DFT results

ordered Cd$_{0.5}$Zn$_{0.5}$Se$_{0.5}$S$_{0.5}$ (R3m) by strained cells' levels (r²SCAN, without spin-orbit coupling) → hole deformation potential 2.8 eV
Se3 Si1 Sn1 (C2/m) by a photodiode's simulation (drift-diffusion, with HSE06's gap and carriers and r²SCAN+rVV10's spectrum) → product of 3 dB bandwidth and QE 0.00 GHz
LaCrSe3 (Pnma) by r²SCAN → rigidity modulus 41 GPa, Young's modulus 105 GPa
Hf1 N2 Ti2 (Immm) by r²SCAN → ΔH$_{f}$ -1.67 eV atom⁻¹
Ba3(AsO4)2 (R-3m) by HSE06 → magnetization M 0.00 μB per atom
Cd2 Cu1 (Fddd) by linear response in r²SCAN → electron-phonon mass enhancement parameter λ 0.36
F6 Ni1 Os1 (R$\bar{3}$) by HSE06 → calculated E$_{gap}$ 2.24 eV
Se1 Te1 Zr1 (P2$_{1}$/m) by HSE06 → ΔH$_{f}$ -1.31 eV atom⁻¹